Q: What does HSE06 ΔSCF on r2SCAN geometries give for a hydroxyl's O at an O vacancy holding two H (charge +2) in amorphous In-Zn mixed oxide with a molar In-to-Zn ratio of 1:5 (remark: a learned potential made the glass; without the cell's charged background, about 0.2 eV higher per unit of positive charge; some sites include a lasting rearrangement of the glass)?
A: The mean O 1s binding energy of 6 sites minus that of all O atoms in the defect-free film is 1.60 eV, the shift in O 1s core-electron binding energy (ΔCEBE) from the O average of the film without defects, minimum of 6 sites is 0.89 eV and the XPS binding-energy shift of O 1s from the oxygen average in the defect-free film (highest value among 6 sites) is 2.15 eV.

Q: What does HSE06 give for Sb on Ga's site in zinc-blende GaAs (F-43m) (in its lowest form at each charge)?
A: The V_rel (q = 0) is 21.1 Å³, the strain derivative of the formation energy in charge state 0 under tensile biaxial strain in the (001) plane is -109 meV/% and the strain derivative of the defect formation energy under uniaxial tension along [110], charge state 0 is -53 meV/%.

Task: estimate the result of a mean-field microkinetic model on r2SCAN+rVV10//rev-vdW-DF2 (worse than guessing on published processes) for the EBCHDRu/N₂H₄ thermal ALD process for Ru on Ru(101̄1) (doses: 10 Pa for 2 s then 100 Pa for 10 s, with 5 s purges, PhEt: ethylbenzene, chd: 1,3-cyclohexadiene) (remark: this model missed its lab check; the model has no sink for the precursor's carbon, so any that stays limits growth; no growth of Ru, with solid C favoured; that may be false, as this functional puts deposition too far uphill).
Answer: net number of Ru atoms deposited per unit area per cycle at 100 °C 0.0089 atoms/nm², net number of Ru atoms deposited per unit area per cycle at 200 °C 0.00 atoms/nm² and net number of Ru atoms deposited per unit area per cycle at 300 °C 0.00 atoms/nm²

Task: estimate the LAK on r2SCAN geometries result for a Zn atom (bonded to 5 O at 1.90 to 2.38 Å) in amorphous indium gallium zinc oxide with an atomic ratio of In:Ga:Zn = 1:3:2 (pristine structure from quench run 6) (remark: such values missed their lab check; a learned potential made the glass).
Answer: zinc-67 quadrupolar coupling C_Q -25.9 MHz

Q: What does G0W0@ωB97X-D3(BJ)//ωB97X-D3(BJ) give for gaseous Mo(PhEt)(CO)3 (name: tricarbonyl(ethylbenzene)molybdenum) (remark: not checked against measurements)?
A: The IE of occupied level 19, numbered from the top with degenerate levels merged is 17.9 eV, the IE of occupied level 20, numbered from the top with degenerate levels merged is 19.8 eV, the IE of occupied level 21, numbered from the top with degenerate levels merged is 20.6 eV, the IE of occupied level 22, numbered from the top with degenerate levels merged is 21.3 eV, the IE of occupied level 23, numbered from the top with degenerate levels merged is 23.9 eV and the IE of occupied level 24, numbered from the top with degenerate levels merged is 24.5 eV.

Q: What does RPBE//rev-vdW-DF2 give for the reaction RuF* → Ru* + F* on Ru/Si-terminated CsCl-type RuSi(110) precovered with 14.4 Ru per nm² (slab area 0.97 × 10⁻¹⁴ cm² per cell) (remark: the surface itself rearranges; the program warned about an electronic state)?
A: The activation barrier relative to the adsorbed reactant is 0.97 eV, the reverse activation barrier from the separately adsorbed products is 0.77 eV and the TS energy shift, covered minus clean surface, gas-referenced is -1.71 eV.

Q: What does LAK on r2SCAN geometries give for an In atom (bonded to 6 O; 2.71 Å from the defect) at interstitial H (charge +1; as a hydroxyl; nearest metals In at 2.6 Å, In at 2.7 Å, In at 2.7 Å, In at 2.8 Å and In at 2.9 Å) in amorphous In-Zn oxide (In:Zn = 1:1) (remark: such values missed their lab check, which had only other elements; a learned potential made the glass; the sign means little, as η is near 1)?
A: The ¹¹⁵In nuclear quadrupole coupling constant (C_Q) is -220 MHz.

Q: What does ωB97M-V/C-PCM//B3LYP-D4 give for the reaction of ClO⁻ with Si(OH)F-Si in aqueous solution (Si-Si bond oxidation, (100)-like edge of a Si10 cage cluster capped with H) (1 M etchant, +3 explicit H2O, multi-step oxidation) (remark: this method missed its lab check)?
A: The Gibbs free energy of association of the separated reactants into the reactant complex at 25 °C is 8.9 kJ mol⁻¹, the Gibbs free energy of the intermediate (adduct) relative to the separated reactants at 25 °C is -2.4 kJ mol⁻¹, the Gibbs energy of the second transition state relative to the separated reactants (Si-O forms, Si-Si breaks and O-Cl breaks, 25 °C) is 13.4 kJ/mol and the Gibbs free energy change from the separated reactants to the product complex at 25 °C is -491.4 kJ mol⁻¹.

Task: estimate the r2SCAN with half a core hole result for an O atom (neighbours Zn at 2.00 Å (which has 4 O), In at 2.19 Å (6 O), In at 2.27 Å (6 O), In at 2.28 Å (6 O)) in amorphous In-Zn mixed oxide with a molar In-to-Zn ratio of 2:1 (pristine, quenched model 6, 1 eV broadening, energies calibrated against the measured ZnO peak) (remark: such values missed their lab check; a learned potential made the glass).
Answer: oxygen K-edge XAS onset (0.25 Mb cross-section threshold) 531.40 eV, intensity-weighted mean energy of the O K-edge absorption (528–548 eV) 538.26 eV, O K-edge XAS peak position (1st of 3 peaks) 533.8 eV, O K-edge photoabsorption peak location (no. 2 of 3) 537.1 eV and hν at O K-edge XAS peak 3 of 3 546.9 eV

Q: What does PBEsol give for randomly located fluorine interstitial defects (F_i) in intermetallic Al₃Sc (Pm3̄m) (5.8 defects per 100 lattice sites) (remark: the interstitials may not be on their most stable site)?
A: The N(E_F) is 0.35 states/(eV atom).

Task: estimate the HSE06//r2SCAN+rVV10 result for the removal of one surface atom as GeH2(g) on HCl-dosed-and-adsorbed Ge(100)(2×1)-H (one H atop each dimer atom, 0.8 HCl taken up per nm²) (periodic surface cell, 1.28 nm² in area) (remark: not checked against measurements; a rebuilt layer, which a real surface needn't reach; an upper bound).
Answer: energy cost of removal at the easiest site found, with any ligands abstracted from the surface 3.70 eV

Q: What does r2SCAN+rVV10//rev-vdW-DF2 give for atomic Cl adsorbed on Si-terminated NbSi2(10-12) precovered with 6.5 Br per nm² (1.53 nm² cell) (remark: the same calculation in rev-vdW-DF2 missed its lab check on clean surfaces; the surface itself rearranges)?
A: The E_ads (negative if bound) is -2.98 eV and the ΔΔE_ads vs. clean surface (positive = weaker binding) is 0.84 eV.

Q: What does r2SCAN+rVV10//rev-vdW-DF2 give for IrF6 adsorbed on Si-terminated IrSi(011) (axes b < a < c) precovered with 7.6 CH3 per nm² (slab area 1.57 × 10⁻¹⁴ cm² per cell) (remark: the same calculation in rev-vdW-DF2 missed its lab check on clean surfaces; the layer rearranges into a higher form than its reference, and a lower one may exist; it may split as it lands)?
A: The ΔΔE_ads vs. clean surface (positive = weaker binding) is 1.47 eV.

Task: estimate the rev-vdW-DF2 result for a 3-atom nickel cluster adsorbed on the α-cristobalite SiO₂(101) surface bearing 2.4 trimethylsiloxy and 2.4 OH groups per nm² (best structure from the search, no reaction with the substrate) (remark: the same calculation in r2SCAN+rVV10 missed its lab check; may include a change of the surface itself; an atom lies within the surface; rests on an intact structure that is metastable against reacting with the surface).
Answer: per-atom dissociation energy of the supported cluster into isolated adatoms 0.68 eV and single-atom removal energy, referenced to an isolated adatom on the surface 1.72 eV

Task: estimate the LAK on r2SCAN geometries result for an In atom (bonded to 6 O; 3.83 Å from the defect) at interstitial H (charge -1; as H on metal; nearest metals Ga at 1.6 Å, In at 2.3 Å, In at 2.9 Å, In at 3.5 Å and In at 3.6 Å) in amorphous In-Ga mixed oxide with a molar In-to-Ga ratio of 2:1 (remark: such values missed their lab check, which had only other elements; a learned potential made the glass; usually not the lowest form at this charge; includes a lasting rearrangement of the glass).
Answer: ¹¹⁵In nuclear quadrupole coupling constant (C_Q) 184 MHz

Task: estimate the r²SCAN result for the complex formed by hafnium substituting for indium and magnesium substituting for indium in bixbyite In₂O₃ (Ia3̄) (0 charge state, on two indium sites, one coordinated by 6 O at 2.13 to 2.23 Å and the other by 6 O at 2.18 Å) (remark: such values missed their lab check).
Answer: initial-state O 1s core-level binding-energy shift relative to the perfect crystal, averaged over 2 atoms 3.5 Å from the defect center -0.51 eV and ΔE_B(O 1s) w.r.t. perfect bulk (initial-state approx., 1 atom, 3.6 Å from defect center) 0.06 eV

Task: estimate the PBEsol + Landauer transport result for the Ti-containing Σ = 17 (530)[001] symmetrical tilt boundary in BCC Mo (taking the place of molybdenum atoms, 1.15 solute atoms per square nanometre) (remark: the same calculation in r2SCAN missed its lab check on pure metals' clean boundaries; the solute hardly binds there; the solute's site lies off the boundary plane; may not be converged).
Answer: added area-specific resistance vs. the undoped boundary 0.056 fΩ m², AR 0.867 fΩ m², R̄ 51.7 % and G/A (Landauer) 0.5968 ×10¹⁵ S/m²

Q: What does HSE06 give for the complex formed by a substitutional boron dopant and a nickel interstitial in Si (charge 0, spin 1/2, about Cs symmetry, nucleus: Si with 1 B at 2.17 Å, 3 Si at 2.38 to 2.42 Å and 1 Ni at 2.54 Å, 2.54 Å from the atom with the most spin) (remark: the isotropic part lacks core polarization)?
A: The smallest-magnitude principal value of the ²⁹Si hyperfine tensor is -20.0 MHz, the ²⁹Si A-tensor principal component of second-largest magnitude is -21.9 MHz and the largest-magnitude principal value of the ²⁹Si hyperfine tensor is -29.7 MHz.

Task: estimate the r2SCAN-D4/SMD//B3LYP-D4 with no outer waters result for the aqueous conversion of [La(SO4)(H2O)8]⁺ (capped square antiprismatic, singlet, ligand bound by 1 sulfuryl O) to [La(SO4)(H2O)7]⁺ (capped square antiprismatic, singlet, ligand bound by 2 sulfuryl O) (balanced by liquid water; ligand, in any protonation state: sulfate) (remark: not checked against measurements).
Answer: standard Gibbs energy change (ΔG°, 25 °C) -13.0 kJ mol⁻¹

Task: estimate the PBEsol + non-self-consistent spin-orbit coupling on rescaled r2SCAN geometries result for a freestanding 0.42 nm (101̄1) film of Re (P6₃/mmc) (4 atomic planes, top and bottom Re-terminated and truncated 0.35 Å above the next plane, [12̄10] transport at 300 K) (remark: not checked against measurements; very sensitive to the Fermi level).
Answer: ballistic conductance per unit width 6.22 G₀/nm, ballistic conductance per unit cross-sectional area 1.15 ×10¹⁵ S/m², ballistic conductance per area normalized to the bulk value 1.18 and conductivity ratio σ/σ_bulk assuming equal, constant relaxation times 0.836

Task: estimate the PBEsol result for chemical (antisite) disorder in yttrium silicide (YSi) (Cmcm) (S_LRO = 0.75, versus 1 for the ordered crystal and 0 for random site occupancy) (remark: the lattice partly rebuilt itself on relaxing; a cell changed shape, which a film might not allow).
Answer: typical nearest-neighbor distance d(Si–Si) 2.44 Å, typical d_NN(Si→Y) 2.87 Å and typical nearest-neighbor distance d(Y–Y) 3.39 Å

Task: estimate the r²SCAN result for grain boundary diffusion of F along the Σ5 (210)[001] symmetric tilt grain boundary in fcc Ir (remark: this method missed its lab check).
Answer: segregation energy relative to the most stable site in bulk Ir (negative = favourable) -1.40 eV

Task: estimate the optB86b-vdW on r2SCAN geometries result for Ga in solid solution in zirconium silicide (ZrSi₂) (Cmcm) (element-rich limits at μ_i = μ_i(pure element) or where a vacancy formation energy reaches zero, other compounds neglected) (remark: the same calculation in r2SCAN missed its lab check).
Answer: equilibrium E_a for Si-vacancy-assisted diffusion from the ground-state site, Zr-rich 1.21 eV and equilibrium activation energy for diffusion by the Si vacancy mechanism, relative to its most stable site (Si-rich limit) 2.21 eV

Task: estimate the G0W0@ωB97X-D3(BJ)//ωB97X-D3(BJ) result for gaseous InEt2(hmds) (name: (bis(trimethylsilyl)amido)diethylindium (INCA-1)) (remark: not checked against measurements).
Answer: IE of occupied level 14, numbered from the top with degenerate levels merged 14.6 eV, IE of occupied level 15, numbered from the top with degenerate levels merged 15.1 eV, IE of occupied level 16, numbered from the top with degenerate levels merged 16.1 eV, IE of occupied level 17, numbered from the top with degenerate levels merged 19.7 eV, IE of occupied level 18, numbered from the top with degenerate levels merged 21.8 eV and IE of occupied level 19, numbered from the top with degenerate levels merged 22.0 eV

Task: estimate the binary-encounter-Bethe (BEB) theory on G0W0 levels//ωB97X-D3(BJ) result for gaseous MoCp2Me (name: bis(cyclopentadienyl)(methyl)molybdenum) (remark: not checked against measurements).
Answer: total electron impact ionisation cross-section at 8 eV 0.954 Å², total electron impact ionisation cross-section at 10 eV 2.53 Å², total electron impact ionisation cross-section at 12 eV 4.86 Å², total electron impact ionisation cross-section at 15 eV 9.19 Å², total electron impact ionisation cross-section at 20 eV 16.7 Å² and total electron impact ionisation cross-section at 30 eV 27.0 Å²

Q: What does r²SCAN give for an O atom (bonded to 1 In and 3 Zn; 3.23 Å from the defect) at an O vacancy holding one H (charge -1; as H on metal; the missing O was bonded to 1 In and 3 Zn; nearest metals Zn at 1.9 Å, Zn at 2.1 Å, In at 2.3 Å, Zn at 2.4 Å and Zn at 2.8 Å) in amorphous In-Zn mixed oxide with a molar In-to-Zn ratio of 1:2 (remark: not checked against measurements; a learned potential made the glass; it may ionize in a larger cell; metals trap two of the electrons, and in HSE06 such forms are almost never as stable as charge +1; without the cell's charged background, about 0.2 eV higher per unit of positive charge; with the core hole its sign may differ)?
A: The initial-state O 1s binding energy relative to the average for oxygen in the defect-free film is 0.51 eV and the O 1s BE shift (initial state only, same atom, defective minus pristine) is -0.16 eV.

Q: What does r2SCAN+rVV10 give for a single Bi adatom at a square-microfacet (A-type) step on the Ni(111) surface?
A: The adatom energy at the step bottom relative to the terrace is -0.837 eV.

Q: What does LAK on r2SCAN geometries give for InGaZnO4 (R3m) with Zr on 4% of the In sites (4.9×10²⁰ cm⁻³) (crystal with Ga and Zn in separate layers, periodic array of neutral dopants, at the undoped r2SCAN lattice, no spin-orbit coupling) (remark: not checked against measurements)?
A: The calculated undoped band-gap energy E_g0 is 1.980 eV.

Q: What does HSE06 give for gadolinium substituting for hafnium in hafnium oxide (HfO₂) (P4₂/nmc) (chemical potentials referenced to the elemental phases) (remark: a hybrid suits this metal reservoir poorly; the guest's 4f shell is frozen; not checked against measurements)?
A: The defect formation energy of the +1 charge state for E_F at the valence band edge is 1.02 eV.

Task: estimate the transition-state theory on r2SCAN+rVV10 result for a lone Mo adatom on the Ta-alloyed Al(111) surface, with Ta in 25% of top-layer sites (remark: not checked against measurements; the added element's arrangement is assumed).
Answer: hop frequency per pathway in the easiest direction at 25 °C 98 s⁻¹, hop frequency per pathway in the easiest direction at 100 °C 16000 s⁻¹, hop frequency per pathway in the easiest direction at 250 °C 5.3e+06 s⁻¹ and hop frequency per pathway in the easiest direction at 400 °C 1.3e+08 s⁻¹

Q: What does ωB97M-V//ωB97X-D3(BJ) give for the gas-phase dissociative electron attachment e⁻ + ScH(tBu)2 → Sc(tBu)2⁻ + H (remark: not checked against measurements)?
A: The thermodynamic energy threshold E_thr at 0 K is 2.55 eV.

Q: What does HSE06+D3(BJ) give for the H interstitial near the amorphous Al₂O₃/monolayer MoS₂ interface (depth 0.4 Å in 1L-MoS₂ (from interface 2), 1 O neighbours at q = +1, 1 Al neighbours at q = -1) (remark: one site in one model; one charge is only metastable; its depth differs with its charge; this method missed its lab check)?
A: The defect level (+1/0) above the valence band edge of monolayer MoS₂ is 3.48 eV, the trap depth ε(+1/0) below the monolayer MoS₂ CBM is -1.36 eV, the (+1/0) charge transition level above the VBM of amorphous Al₂O₃ is 4.61 eV and the E_C − E_t (+1/0, a-Al₂O₃) is 0.83 eV.